DFT results

According to DFT (r2SCAN), TaMoCo4 (space group F-43m) has a volume of 12.6 Å³/atom.